First-principles data

ordered H3In0.5Ga0.5NF3 [Cm]
functional: SevenNet-l3i5 (machine-learned potential)
max. Γ phonon freq. (computed cell): 3418 cm⁻¹
formation energy referenced to the Aem2 phases of H3GaNF3 and H3InNF3: -2.197 meV atom⁻¹

In3Ga3AsP5 [Pm]
functional: GFN1-xTB (tight binding)
max. Γ phonon freq. (computed cell): 370.8 cm⁻¹
formation energy referenced to the Cmmm phases of InGaP2 and InGaAs2: -11.31 meV atom⁻¹

SrSO2 [Aea2]
functional: SevenNet-0 (machine-learned potential)
max. Γ phonon freq. (computed cell): 704.1 cm⁻¹

LaGd2Al3F18 [Immm]
functional: PBEsol
max. Γ phonon freq. (computed cell): 656.3 cm⁻¹
maximum local spin moment: 6.860 μ_B
formation energy referenced to the Fm-3m phases of LaAlF6 and GdAlF6: 2.725 meV atom⁻¹